Ti4H5 (titanium hydride) (space group P-42m) ((001) biaxial strain, ε = +1.5%) was studied in CHGNet 0.3.0 (machine-learned potential), where its energy relative to the unstrained cell equals 0.255 meV/atom and its mean in-plane stress, positive in tension equals 0.210 GPa.

Ga2AlAs3 (gallium aluminum arsenide) (space group P-4m2) ((110) biaxial strain, ε = +4.5%) was studied in PET-MAD-S 1.6 (machine-learned potential), where its energy relative to the unstrained cell equals 28.75 meV/atom and its mean in-plane stress, positive in tension equals 4.383 GPa.

ordered Mg0.8Zn0.2O (space group I4/m) ((001) biaxial strain, ε = +1%) was studied in PBEsol, where its energy relative to the unstrained cell equals 1.625 meV/atom and its mean in-plane stress, positive in tension equals 2.966 GPa.

Within EAM (force field), the Ti-Ta-Al compound TiTaAl6 (space group Cmmm) ((001) biaxial strain, ε = -3%) (remark: doubtful: it relaxed to a cell whose proportions differ from the given one's by over 8%) is found to have an energy relative to the unstrained cell of 15.21 meV/atom and a mean in-plane stress, positive in tension of -4.886 GPa.